Calculated properties

formula & symmetry & method & result \\
\hline
Sr3IrSb3 & C2/m & r2SCAN+rVV10 & Sr 4d projected DOS at the Fermi level (states/eV per Sr atom) 0.28; Ir 5d projected DOS at the Fermi level (states/eV per Ir atom) 0.79; Sb 5s projected DOS at the Fermi level (states/eV per Sb atom) 0.021; Sb 5p projected DOS at the Fermi level (states/eV per Sb atom) 0.42 \\
Rb$_{2}$Np(PO$_{4}$)$_{2}$ & No. 147 & r2SCAN shifted to the HSE06 gap & long-wavelength refractive index 1.59; high-frequency relative permittivity 2.51; refractive index at 589 nm 1.60; birefringence Δn at long wavelengths 0.002; birefringence (λ = 589 nm) 0.001; Abbe number 53 \\